Computed values

| Compound | Symmetry | Functional | Remark | ΔEf [eV atom⁻¹] |
|---|---|---|---|---|
| Ba2CaSiO5 | P-42m | r2SCAN | - | -3.05 |
| Zr4Si3Ge5 | Cm | r2SCAN+SOC | - | -0.63 |
| monoclinic In3GaN2As2 | Cm | PET-MAD-S 1.6+D3(BJ) (machine-learned potential) | - | -0.18 |
| tetragonal BaIr2Sb2 | I4/mmm | r2SCAN | - | -0.56 |
| orthorhombic CaAlNO | Pmc2_1 | PBEsol | - | -2.06 |
| monoclinic Sc4InAlN6 | C2/m | rev-vdW-DF2 | doubtful: it includes the strain energy of another functional's geometry | -1.55 |
| monoclinic TaNi5 | C2/m | optB86b-vdW | doubtful: it includes the strain energy of another functional's geometry | -0.25 |
| monoclinic Sr2Ca2Zn2P2BiSb | Cm | PBEsol | - | -0.88 |
| hexagonal CrAl2 | P6/mmm | RPA@PBEsol | doubtful: it includes the strain energy of another functional's geometry | 0.03 |
| tetragonal Cs2TiBr4Cl2 | I4/mmm | optB88-vdW | - | -2.01 |
| cubic Sc3CuO | Pm-3m | HSE06 | - | -1.32 |
| rhombohedral CdZn4Te5 | R3m | r2SCAN | - | -0.55 |